Calculated properties

* vacant O site at the 180° domain wall lying in the (010) plane of the polar o-phase (Pca2₁) of Hf0.5Zr0.5O2, with the tetragonal pattern kept and the polar layers in register, cations ordered in planes that alternate along c, at -2% biaxial strain across the polar axis, charge 0, defect at (0.25, 0.75, 0.25) of the non-polar parent's cell, 3-fold O site, one defect per 53 Å² of wall: PBEsol on r2SCAN+rVV10 geometries (remark: not checked against measurements) binding energy to the wall (positive if they attract) 0.095 eV, size of its energy difference between the two domains 0.008 eV
* Mg_Ti substitutional defect at the 180° DW on (100) in tetragonal BaTiO3, biaxially clamped to SrTiO3 along a and b, defect charge state -2, located at (0.5, 0.5, 0.5) of the paraelectric parent cell, periodic wall area 65 Å² per defect: LDA on r2SCAN+rVV10 geometries (remark: not checked against measurements; the defect partly reverses its neighbours; uncorrected for its images' field, which can attract the wall) binding energy to the wall (positive if they attract) 0.036 eV, size of its energy difference between the two domains 0.000 eV
* Pb in place of Ba at the 180° domain wall on (100) in tetragonal BaTiO3, with a and b clamped to SrTiO3, charge 0, defect at (0, 0, 0) of the non-polar parent's cell, one defect per 65 Å² of wall: LDA on r2SCAN+rVV10 geometries (remark: not checked against measurements; the defect partly reverses its neighbours) binding energy to the wall (positive if they attract) 0.000 eV, size of its energy difference between the two domains 0.000 eV
* 180° domain wall on (010) in ferroelectric orthorhombic Pca2_1 Hf0.5Zr0.5O2 with La substituted for Hf at the wall, same tetragonal pattern either side, aligned polar layers, cations layer-ordered with planes alternating along c, biaxial strain of -1% across the polar axis, charge state -1, defect position (0, 0, 0) relative to the non-polar parent cell, one defect per 53 Å² of wall: r2SCAN on r2SCAN+rVV10 geometries (remark: not checked against measurements; the wall slides freely from some places; the wall is held partway through a step, so it depends on the defects' spacing; uncorrected for its images' field, which can attract the wall) binding energy to the wall (positive if they attract) 0.269 eV
* In in place of Al at the 180° domain wall on (21-30) in wurtzite AlN, an IDB* with a kink every 2½ cells, whose step moves those kinks, charge 0, one defect per 123 Å² of wall: r2SCAN on r2SCAN+rVV10 geometries (remark: not checked against measurements) binding energy to the wall (positive if they attract) 0.026 eV, size of its energy difference between the two domains 0.000 eV
* Si_Ga at the 180° (11-20) domain wall in wurtzite GaN, armchair IDB, q = +1, 114 Å² of boundary per defect: PBEsol on r2SCAN+rVV10 geometries (remark: not checked against measurements; uncorrected for its images' field, which can attract the wall) binding energy to the wall (positive if they attract) 0.123 eV, size of its energy difference between the two domains 0.000 eV
* Ti_Ga at the 180° (21-30) domain wall in wurtzite GaN, IDB* inversion domain boundary, kinks every 2½ unit cells, wall step by motion of these kinks, defect charge +1, 1 defect per 87 Å² of wall: LDA on r2SCAN+rVV10 geometries (remark: not checked against measurements; uncorrected for its images' field, which can attract the wall) binding energy to the wall (positive if they attract) 0.209 eV, size of its energy difference between the two domains 0.000 eV
* 180° domain wall on (010) in ferroelectric orthorhombic Pca2_1 HfO2 with N substituted for O at the wall, with the tetragonal pattern kept and the polar layers in register, at +1% biaxial strain across the polar axis, charge -1, defect at (0.25, 0.75, 0.25) of the non-polar parent's cell, 3-fold O site, one defect per 53 Å² of wall: r2SCAN on r2SCAN+rVV10 geometries (remark: not checked against measurements; uncorrected for its images' field, which can attract the wall) binding energy to the wall (positive if they attract) 0.102 eV, size of its energy difference between the two domains 0.000 eV